Within optB88-vdW//rev-vdW-DF2, the reaction CNH* → NH* + C* on Mo(110) (remark: the same calculation in rev-vdW-DF2 missed its lab check) is found to have an activation energy from the adsorbed reactant of 0.95 eV.
Within B3LYP-D4/C-PCM with no outer waters, aqueous [Ru(C2H3O2)2(H2O)4]⁺ (octahedral, doublet, ligand bound by 2 carboxyl O; ligand, in any protonation state: acetate) is found to have a Ru–O coordination distance for the bound carboxyl group of 1.992 Å, a distance from Ru to the nearest coordinated water oxygen of 2.079 Å and a greatest ruthenium–oxygen bond length to an aqua ligand of 2.121 Å.
Within ωB97X-D3(BJ), gaseous GaMe3(CO)⁺ (doublet, cation of: carbonyltrimethylgallium) is found to have a Hirshfeld atomic charge of Ga of 0.57 e, a minimum Hirshfeld partial charge on any one CH3 ligand of -0.02 e, a maximum Hirshfeld charge on a single methyl ligand of 0.24 e, a Hirshfeld partial charge on the carbonyl (CO) ligand of 0.24 e, a Hirshfeld spin population ρ_spin(Ga) of 0.14 and a lowest methyl ligand spin population (Hirshfeld) of 0.05.
A Ga atom (neighbours O at 1.81, 1.85, 1.89 and 1.90 Å; nearest metal In at 3.29 Å) in amorphous multicomponent oxide with In, Ga and Zn cations in a mole ratio of 3:1:2 (defect-free, quenched sample 5) was studied in HSE06 ΔSCF on r2SCAN geometries (remark: not checked against measurements; a learned potential made the glass), where its Ga 2p BE shift vs. mean Ga BE of the defect-free film equals -0.02 eV.
the gas-phase protolysis WCl5 + HN(CH3)2 → W(N(CH3)2)Cl4 + HCl was studied in PW6B95-D3(BJ)//ωB97X-D3(BJ) (remark: the same calculation in ωB97M-V missed its lab check on activation energies; strong spin-orbit coupling is left out), where its H(TS) − H(separated reactants) at 298 K on the doublet (S = 1/2) surface equals 15.1 kJ/mol.
Within ωB97M-V//r2SCAN+rVV10, pyridine adsorbed on β-Si₃N₄(0001) with mixed OH/NH termination (6.0 and 6.0 groups per nm², respectively) (1.50 nm² cell) (remark: not checked against measurements; the slab has a lower form) is found to have a ΔE_ads for the molecularly adsorbed state (negative = stable) of -0.76 eV.
The removal of one surface atom as GeF2(g) on initially bare Ge(100), with buckled dimers (p(2×2)), after adsorbing 9.4 F per nm² (1.28 nm² cell) was studied in r2SCAN+rVV10 (remark: not checked against measurements; a rebuilt layer, which a real surface needn't reach; an upper bound), where its minimum removal energy over the sites sampled, any ligands coming from the surface equals 2.28 eV.
gaseous Si(OMe)3(iPr-amd) (iPr-amd: N,N'-diisopropylacetamidinato) was studied in PBE0-D3(BJ), where its d_min(Si-O), central atom to ligand equals 1.622 Å, its largest Si-O separation between central Si and a ligand O equals 1.635 Å, its d_min(Si-N), central atom to ligand equals 1.758 Å, its largest Si-N separation between central Si and a ligand N equals 2.597 Å, its IAO partial charge of the central Si atom equals 1.73 e and its QTAIM charge on the central Si equals 3.23 e.
Within r2SCAN, Pt2Mo-type VNi₂ (remark: not checked against measurements) is found to have a product of bulk resistivity and electron mean free path for current along a, with constant mean free path of 4.22 ×10⁻¹⁶ Ω m², a b-axis ρ₀λ figure of merit in the constant-mean-free-path approximation of 6.58 ×10⁻¹⁶ Ω m², a product of bulk resistivity and electron mean free path for current along c, with constant mean free path of 19.7 ×10⁻¹⁶ Ω m² and a product of bulk resistivity and electron mean free path, averaged over current directions, with constant mean free path of 6.82 ×10⁻¹⁶ Ω m².
the gas-phase reaction Ru(EtCp)(dmpd) → Ru(dmpd) + EtCp (dmpd: 2,4-dimethylpentadienyl) was studied in r2SCAN-D4//PBE0-D3(BJ) (remark: not checked against measurements), where its BDE at 298 K equals 503.0 kJ/mol.
the reaction SiHI3* → SiHI2* + I* on Ru/Si-terminated CsCl-type RuSi(110) was studied in rev-vdW-DF2 (remark: not checked against measurements), where its ΔrE for separately adsorbed species equals -1.95 eV.
atomic F adsorbed on bare bixbyite In2O3(111) (coverage 0.56 per nm²) was studied in r2SCAN+rVV10, where its slab deformation energy equals 1.55 eV, its adsorbate-slab interaction energy, excluding deformation energies equals -4.47 eV, its nonlocal dispersion contribution to the adsorption energy equals -0.09 eV, its change in zero-point energy upon adsorption equals 0.04 eV and its highest harmonic ν̃ of the adsorbate equals 341 1/cm.
Within r2SCAN+rVV10, (cyclopentadienyl)tris(dimethylamido)hafnium adsorbed on a full inhibitor layer of 2,2,6,6-tetramethyl-3,5-heptanedione (enol) (bound by Hthd → C11H19O2* + ½ H2; 1.3 per nm²), less one molecule per cell, on bare Cu(111) (1.48 nm² cell) is found to have a d(H_ads–Cu_surf), shortest of 2.20 Å, a Δz of the precursor's Hf from the undisturbed layer's top heavy atom, positive above it of -0.9 Å and a net QTAIM (Bader) charge of the adsorbed species of -0.05 e.
C substituting for one Ru atom at a depth of 3.0 Å in Ru(101̄0) (C relaxes off the site) was studied in rev-vdW-DF2 (remark: this method missed its lab check on pure metals), where its substitution energy E_subst with CH₄ gas minus 2 H₂ as the C source and solid Ru as the Ru sink equals 4.43 eV and its solute segregation energy (zero at the corresponding site 4.6 Å deep, negative where this site is more stable) equals -0.13 eV.
The reaction [C4H9S]* + MoO2Cl2 → Cl* + [C4H9S]MoO2Cl at a full inhibitor layer of butanethiol (bound by BuSH → C4H9S* + H*; 5.1 per nm²) on bare TiSi₂(001) in the C54 phase (1.57 nm² cell, gas at 10 Pa) was studied in transition-state theory on optB88-vdW//r2SCAN+rVV10 (remark: not checked against measurements; from a constrained structure, not a true saddle; the slab has a lower form; the true top may be higher; with estimated vibrations), where its Arrhenius activation energy referenced to the adsorbed state at 400 °C equals 1.04 eV, its log k (base 10, k in s⁻¹) for the surface reaction from the adsorbed state at 400 °C equals 2.6 and its log10 of the reactive sticking coefficient at 400 °C equals -9.1.
Within PBE0-D3(BJ)//ωB97X-D3(BJ), the gas-phase EI fragmentation pathway GeH(GeH₃) + e⁻ → [GeH]⁺ + GeH₃ + 2e⁻ (remark: not checked against measurements) is found to have a thermochemical threshold at 0 K of 10.18 eV.